Computed values

rev-vdW-DF2//r2SCAN+rVV10 gives the etch step (*O)Si(CH3)3 + HCl(g) → (*O)SiCl(CH3)2 + CH4(g) (HCl replacing CH3) on trimethylsilylated α-cristobalite SiO2(101) with 2.4 OSiMe3 and 2.4 OH per nm² (in-plane supercell area: 1.63 nm2) (remark: not checked against measurements) an E_ads before reaction (negative = bound) of -0.46 eV, an energy change of reaction, separated reactants to products after desorption of -1.20 eV, a ΔE from separated reactants to adsorbed products, prior to desorption of -1.33 eV and an energy change on desorption of the gaseous product of 0.13 eV.